First-principles data

Task: estimate the DD-PBE0 on HSE06 geometries result for the sulfur-titanium pair (SO–TiHf) in monoclinic HfO₂ (charge -1, spin 1/2, on the O site with 3 Hf at a mean 2.08 Å, about C1 symmetry, nucleus: Ti with 5 O at 1.91 to 2.20 Å and 1 S at 2.31 Å, part of the defect and with the most spin) (remark: transition-metal guests' couplings missed their lab check; the orbital term is left out, and may be large).
Answer: axial ⁴⁷Ti hyperfine coupling b (A∥ = a + 2b) 16.6 MHz

Q: What does DD-PBE0 on HSE06 geometries give for Pd on Ti's site in rutile TiO2 (P42/mnm) (charge -2, spin 1, about D2h symmetry, nucleus: Ti with 6 O at 1.86 to 2.01 Å, 2.93 Å from the atom with the most spin, mean of 2 alike) (remark: hardly checked against measurements for such a metal; the orbital term is left out, and may be large)?
A: The axial ⁴⁷Ti hyperfine coupling b (A∥ = a + 2b) is 0.15 MHz.